Within transition-state theory on optB88-vdW//r2SCAN+rVV10, phenylphosphonic acid adsorbed on OH-terminated amorphous SiO2 (4.1 OH nm⁻²) (1.45 nm² slab cell, gas phase at 10 Pa) (remark: not checked against measurements; one patch of a glass that a learned potential made; the slab has a lower form) is found to have a log10 of the equilibrium site occupancy (fraction of sites) by the intact molecule at 250 °C, neglecting reactions of 0.0.
Tetrakis(dimethylamido)hafnium adsorbed on a full inhibitor layer of bis(dimethylamino)dimethylsilane (bound by SiMe2(NMe2)2 + H* → SiC4H12N* + C2H7N; 2.3 per nm²), less one molecule per cell, on hydroxylated m-ZrO2(-111) with 4.5 × 10¹⁴ bridging OH/cm² (1.33 nm² slab cell, gas phase at 10 Pa) was studied in transition-state theory on HSE06-D3(BJ)//r2SCAN+rVV10 (remark: not checked against measurements; with estimated vibrations), where its log10 of the equilibrium site occupancy (fraction of sites) by the intact molecule at 250 °C, neglecting reactions equals -1.7.
Within transition-state theory on optB88-vdW//r2SCAN+rVV10, (1-ethyl-1,4-cyclohexadiene)(ethylbenzene)ruthenium adsorbed on a full inhibitor layer of butylphosphonic acid (bound by BuPO3H2 → PC4H10O3* + ½ H2; 5.6 per nm²), less one molecule per cell, on bare TiN(100) (1.78 nm² cell, gas at 10 Pa) (remark: not checked against measurements; its electronic state is in doubt; with estimated vibrations) is found to have a log10 of the equilibrium site occupancy (fraction of sites) by the intact molecule at 250 °C, neglecting reactions of -8.5.
Within transition-state theory on optB88-vdW//r2SCAN+rVV10, tetrakis(dimethylamido)zirconium adsorbed on a full inhibitor layer of butanethiol (bound by BuSH → C4H9* + S* + ½ H2; 2.7 per nm²), less one molecule per cell, on bare W(110) surface (1.48 nm² slab cell, gas phase at 10 Pa) (remark: not checked against measurements; its electronic state is in doubt; with estimated vibrations) is found to have a log10 of the equilibrium site occupancy (fraction of sites) by the intact molecule at 250 °C, neglecting reactions of -3.8.